Crystal	Case	Theory	Remark	Result
amorphous indium gallium zinc oxide with an atomic ratio of In:Ga:Zn = 2:1:2	In atom (bonded to 5 O at 2.09 to 2.15 Å), defect-free, quenched sample 4	r²SCAN with semicore states	such values missed their lab check, which had only other elements; a learned potential made the glass	C_Q(¹¹⁵In) 211 MHz
In2O3 in the amorphous phase	In atom (bonded to 6 O; 3.68 Å from the defect) at interstitial H (charge -1; as H on metal; nearest metals In at 1.9 Å, In at 2.0 Å, In at 2.9 Å, In at 3.1 Å and In at 3.1 Å)	HSE06 on r²SCAN geometries	such values missed their lab check, which had only other elements; a learned potential made the glass; usually not the lowest form at this charge	C_Q(¹¹⁵In) 215 MHz
amorphous InGaZnO4	In atom (bonded to 5 O; 2.33 Å from the defect) at an O vacancy (charge +2; the missing O was bonded to 2 In, 1 Ga and 1 Zn; nearest metals In at 2.3 Å, In at 2.3 Å, Zn at 2.5 Å, Ga at 2.9 Å and Ga at 3.2 Å)	HSE06 on r²SCAN geometries	such values missed their lab check, which had only other elements; a learned potential made the glass	C_Q(¹¹⁵In) 97 MHz
amorphous In-Ga-Zn oxide (In:Ga:Zn = 4:2:3)	In atom (bonded to 5 O; 3.73 Å from the defect) at interstitial H (charge -1; as a hydroxyl; nearest metals In at 2.6 Å, In at 2.7 Å, In at 2.8 Å, In at 2.8 Å and Zn at 3.1 Å)	HSE06 on r²SCAN geometries	such values missed their lab check, which had only other elements; a learned potential made the glass; it may ionize in a larger cell; metals trap two of the electrons, and in HSE06 such forms are almost never as stable as charge +1; includes a lasting rearrangement of the glass	C_Q(¹¹⁵In) -117 MHz
amorphous In-Zn-O with In:Zn = 1:2	In atom (with a share of the trapped electrons; neighbours O at 2.15, 2.16, 2.16, 2.33 and 2.37 Å; nearest metal Zn at 2.76 Å; 2.1 Å from the defect) at an O vacancy (charge 0; the missing O was bonded to 2 In and 2 Zn; nearest metals Zn at 1.7 Å, In at 1.8 Å, In at 2.1 Å, Zn at 2.9 Å and Zn at 3.5 Å)	HSE06 on r²SCAN geometries	such values missed their lab check, which had only other elements; a learned potential made the glass; it may ionize in a larger cell	C_Q(¹¹⁵In) -56 MHz; EFG asymmetry parameter η 0.25
amorphous In-Ga-Zn oxide (In:Ga:Zn = 5:1:6)	In atom (bonded to 6 O; 2.37 Å from the defect) at an O vacancy holding two H (charge +2; as one H on metal and a hydroxyl; the missing O was bonded to 1 In and 3 Zn; nearest metals Zn at 1.8 Å, In at 2.0 Å, Zn at 2.4 Å, Zn at 2.4 Å and In at 3.6 Å)	r2SCAN	such values missed their lab check, which had only other elements; a learned potential made the glass; includes a lasting rearrangement of the glass	C_Q(¹¹⁵In) 182 MHz; EFG asymmetry parameter η 0.55
amorphous In-Ga-O with In:Ga = 3:1	In atom (bonded to 6 O; 2.76 Å from the defect) at interstitial H (charge +1; as a hydroxyl; nearest metals In at 2.8 Å, Ga at 2.9 Å, In at 2.9 Å, In at 3.1 Å and In at 3.1 Å)	HSE06 on r²SCAN geometries	such values missed their lab check, which had only other elements; a learned potential made the glass; includes a lasting rearrangement of the glass	C_Q(¹¹⁵In) -186 MHz
amorphous In-Ga-O with In:Ga = 1:1	In atom (bonded to 5 O; to 6 O without the defect; 2.68 Å from the defect) at an O vacancy (charge +2; the missing O was bonded to 4 In; nearest metals In at 2.1 Å, In at 2.2 Å, In at 2.5 Å, In at 2.7 Å and Ga at 3.7 Å)	LAK on r²SCAN geometries	such values missed their lab check, which had only other elements; a learned potential made the glass	C_Q(¹¹⁵In) -159 MHz